We ran r²SCAN on CsIr2La2Si8 (Cmmm, No. 65) and found that its bulk modulus is 53 GPa.